{"compound": "gallium zinc oxide (amorphous, 5 Ga per 1 Zn)", "system": "Ga atom (bonded to 4 O; to 5 O without the defect; 2.53 Å from the defect) at an O vacancy holding two H (charge +2; as one H on metal and a hydroxyl; the missing O was bonded to 3 Ga; nearest metals Ga at 1.6 Å, Ga at 2.6 Å, Ga at 3.0 Å, Ga at 3.3 Å and Ga at 3.3 Å)", "method": "r²SCAN", "remark": "such values missed their lab check; a learned potential made the glass", "quadrupole coupling C_Q of ⁷¹Ga [MHz]": 16.3, "field-gradient asymmetry η": 0.28}
{"compound": "amorphous In-Ga oxide (In:Ga = 1:5)", "system": "Ga atom (bonded to 6 O; 3.71 Å from the defect) at an O vacancy holding one H (charge -1; as H on metal; the missing O was bonded to 1 In and 2 Ga; nearest metals Ga at 1.7 Å, In at 1.9 Å, Ga at 2.1 Å, Ga at 3.1 Å and Ga at 3.6 Å)", "method": "LAK on r2SCAN geometries", "remark": "such values missed their lab check; a learned potential made the glass; metals trap two of the electrons, and in HSE06 such forms are almost never as stable as charge +1", "quadrupole coupling C_Q of ⁷¹Ga [MHz]": -12.7}
{"compound": "amorphous Ga2O3", "system": "Ga atom (bonded to 5 O; 3.67 Å from the defect) at an O vacancy holding two H (charge +2; as one H on metal and a hydroxyl; the missing O was bonded to 3 Ga; nearest metals Ga at 1.9 Å, Ga at 2.3 Å, Ga at 2.5 Å, Ga at 2.7 Å and Ga at 2.9 Å)", "method": "LAK on r2SCAN geometries", "remark": "such values missed their lab check; a learned potential made the glass", "quadrupole coupling C_Q of ⁷¹Ga [MHz]": 25.2}
{"compound": "amorphous oxide with a metal composition of In:Ga:Zn = 1:4:1", "system": "Ga atom (bonded to 4 O; 3.00 Å from the defect) at an O vacancy (charge 0; the missing O was bonded to 2 Ga and 1 Zn; nearest metals Ga at 1.5 Å, Ga at 1.6 Å, Zn at 2.7 Å, Ga at 3.0 Å and Ga at 3.5 Å)", "method": "HSE06 on r2SCAN geometries", "remark": "such values missed their lab check; a learned potential made the glass", "quadrupole coupling C_Q of ⁷¹Ga [MHz]": -13.4}
{"compound": "gallium zinc oxide (amorphous, 2 Ga per 1 Zn)", "system": "Ga atom (bonded to 4 O; 3.53 Å from the defect) at interstitial H (charge -1; as H on metal; nearest metals Ga at 1.5 Å, Ga at 2.5 Å, Ga at 2.8 Å, Ga at 3.0 Å and Ga at 3.1 Å)", "method": "LAK on r2SCAN geometries", "remark": "such values missed their lab check; a learned potential made the glass; usually not the lowest form at this charge", "quadrupole coupling C_Q of ⁷¹Ga [MHz]": -15.4}
{"compound": "amorphous In-Ga oxide (In:Ga = 1:2)", "system": "Ga atom (bonded to 4 O; 3.92 Å from the defect) at an O vacancy holding one H (charge +1; as H on metal; the missing O was bonded to 1 In and 2 Ga; nearest metals Ga at 1.7 Å, In at 2.2 Å, Ga at 2.4 Å, In at 3.2 Å and Ga at 3.6 Å)", "method": "LAK on r2SCAN geometries", "remark": "such values missed their lab check; a learned potential made the glass", "quadrupole coupling C_Q of ⁷¹Ga [MHz]": 18.5}
{"compound": "gallium zinc oxide (amorphous, 1 Ga per 2 Zn)", "system": "Ga atom (bonded to 4 O; 3.39 Å from the defect) at an O vacancy (charge 0; the missing O was bonded to 1 Ga and 3 Zn; nearest metals Ga at 1.4 Å, Zn at 2.0 Å, Zn at 2.4 Å, Zn at 2.5 Å and Ga at 3.4 Å)", "method": "LAK on r2SCAN geometries", "remark": "such values missed their lab check; a learned potential made the glass; includes a lasting rearrangement of the glass", "quadrupole coupling C_Q of ⁷¹Ga [MHz]": 7.9}
{"compound": "amorphous oxide with a metal composition of In:Ga:Zn = 1:2:1", "system": "Ga atom (bonded to 4 O; 3.47 Å from the defect) at an O vacancy holding one H (charge -1; as H on metal; the missing O was bonded to 1 In and 2 Ga; nearest metals Ga at 1.7 Å, Ga at 2.1 Å, Ga at 2.5 Å, In at 3.2 Å and In at 3.4 Å)", "method": "LAK on r2SCAN geometries", "remark": "such values missed their lab check; a learned potential made the glass; metals trap two of the electrons, and in HSE06 such forms are almost never as stable as charge +1; includes a lasting rearrangement of the glass", "quadrupole coupling C_Q of ⁷¹Ga [MHz]": 17.4}
{"compound": "amorphous In-Ga-Zn oxide (In:Ga:Zn = 2:3:1)", "system": "Ga atom (bonded to 4 O; 3.90 Å from the defect) at an O vacancy holding two H (charge 0; as two H on metals; the missing O was bonded to 2 In and 2 Ga; nearest metals Ga at 2.2 Å, In at 2.3 Å, In at 2.4 Å, Ga at 2.5 Å and In at 3.4 Å)", "method": "LAK on r2SCAN geometries", "remark": "such values missed their lab check; a learned potential made the glass; the sign means little, as η is near 1", "quadrupole coupling C_Q of ⁷¹Ga [MHz]": 15.6}
{"compound": "gallium zinc oxide (amorphous, 1 Ga per 1 Zn)", "system": "Ga atom (bonded to 5 O; to 4 O without the defect; 3.77 Å from the defect) at an O vacancy (charge 0; the missing O was bonded to 2 Ga and 1 Zn; nearest metals Ga at 1.5 Å, Ga at 1.6 Å, Zn at 2.3 Å, Zn at 3.3 Å and Ga at 3.6 Å)", "method": "LAK on r2SCAN geometries", "remark": "such values missed their lab check; a learned potential made the glass", "quadrupole coupling C_Q of ⁷¹Ga [MHz]": -18.5}
{"compound": "amorphous oxide with a metal composition of In:Ga:Zn = 1:3:6", "system": "Ga atom (bonded to 4 O; 3.97 Å from the defect) at an O vacancy (charge 0; the missing O was bonded to 2 Ga and 2 Zn; nearest metals Ga at 1.5 Å, Zn at 1.6 Å, Zn at 2.3 Å, Ga at 2.7 Å and Ga at 3.5 Å)", "method": "LAK on r2SCAN geometries", "remark": "such values missed their lab check; a learned potential made the glass", "quadrupole coupling C_Q of ⁷¹Ga [MHz]": 15.3}
{"compound": "amorphous In-Ga oxide (In:Ga = 1:1)", "system": "Ga atom (bonded to 4 O at 1.82 to 1.87 Å), defect-free, quenched sample 7", "method": "r2SCAN with semicore states", "remark": "such values missed their lab check; a learned potential made the glass", "quadrupole coupling C_Q of ⁷¹Ga [MHz]": 13.2}
{"compound": "amorphous oxide with a metal composition of In:Ga:Zn = 3:2:1", "system": "Ga atom (bonded to 4 O; 2.92 Å from the defect) at interstitial H (charge -1; as H on metal; nearest metals Ga at 1.6 Å, Zn at 1.8 Å, Ga at 2.9 Å, Ga at 3.2 Å and In at 3.4 Å)", "method": "HSE06 on r2SCAN geometries", "remark": "such values missed their lab check; a learned potential made the glass; usually not the lowest form at this charge", "quadrupole coupling C_Q of ⁷¹Ga [MHz]": 13.0}
{"compound": "amorphous oxide with a metal composition of In:Ga:Zn = 1:3:2", "system": "Ga atom (bonded to 5 O; 2.88 Å from the defect) at interstitial H (charge +1; as a hydroxyl; nearest metals Zn at 2.3 Å, Ga at 2.3 Å, Zn at 2.8 Å, Ga at 2.9 Å and Ga at 3.0 Å)", "method": "LAK on r2SCAN geometries", "remark": "such values missed their lab check; a learned potential made the glass; includes a lasting rearrangement of the glass", "quadrupole coupling C_Q of ⁷¹Ga [MHz]": -12.6}